{"formula": "Hg₆SSe₅", "sg": "R3", "xc": "GGA-PBEsol", "average volume per atom [Å^3/atom]": 28.2}